a hydroxylated tetragonal SrTiO₃(001) surface with SrO termination in reconstructed form, carrying OH that bridge two Sr and lattice OH, after 5.0 HF per nm² have adsorbed (1.21 nm² cell) was studied in r2SCAN+rVV10 (remark: a rebuilt layer, which a real surface needn't reach; from a provisional projection), where its mean H-O ICOHP for added H bonded to 1 O equals -9.17 eV and its mean hydrogen–oxygen bond order (ICOBI) for added hydrogen bound to 1 O equals 0.72.